First-principles data

With r2SCAN meta-GGA, we obtain for the (001) surface of Hf3H2Te2 [I41/acd] a work function φ of 3.68 eV.
With r2SCAN+rVV10, we obtain for the (11$\bar{8}$) facet of CdCuHgTe$_3$ [C2/m, No. 12] a work function φ of 5.02 eV.
With r2SCAN meta-GGA, we obtain for the (101) facet of Si$_2$SrZn$_2$ [I4/mmm, No. 139] a work function φ of 2.51 eV.
With r2SCAN meta-GGA, we obtain for the (01$\bar{1}$5) facet of C$_2$Ta$_2$Ti [R$\bar{3}$m, No. 166] a work function φ of 4.37 eV.